First-principles data

formula & space group & case & theory & energy of cleavage [J/m^2] \\
\hline
Sn5S8Se2 & C2/m & sheet, 2 layers & r²SCAN+D3(BJ) & 0.3 \\
rhombohedral AlScCl6 & R3, No. 146 & ultrathin sheet, number of layers: 2 & r²SCAN+D3(BJ) & 0.2 \\
AlSiTe & R-3m & sheet, 2 layers & rVV10 & 0.3 \\
monoclinic AsSe2 & C2, No. 5 & ultrathin sheet, 1L & rVV10 & 0.4 \\